Calculated properties

According to r2SCAN+rVV10, a surface Ti atom (bonded to 8 Si, and to O of the adsorbate; 0.1 Å above the adsorbate-free surface's top heavy atom) beside reacted W(CO)6 (split into C6O5W (on Si and Ti) and O (on Si and Ti)) on bare TiSi₂ (001) substrate (C54 phase) (surface coverage 0.64 nm⁻²) (remark: the thin slab distorts; the surface is metastable, as it has a lower form; other products may be lower) has a minimum bond distance r_min(Ti–Si) of 2.59 Å, a longest Ti–Si bond length of 2.85 Å and a surface–adsorbate Ti–O bond length of 2.27 Å.